{"compound": "V4Pt", "space_group": "Fmmm", "system": "at 12 GPa", "method": "MACE-MPA-0 (machine-learned potential)", "atomic volume [A^3/atom]": 13.1}
{"compound": "HfWTi2Si4", "space_group": "Pmm2", "system": "P = 3 GPa", "method": "HSE06", "atomic volume [A^3/atom]": 15.1}
{"compound": "Ni4Cu5Al3", "space_group": "P3m1", "method": "PBEsol", "atomic volume [A^3/atom]": 11.5}
{"compound": "MgCu4Sn", "space_group": "F-43m", "system": "-2.25% uniaxial strain along [001]", "method": "MACE-MPA-0 (machine-learned potential)", "atomic volume [A^3/atom]": 14.8}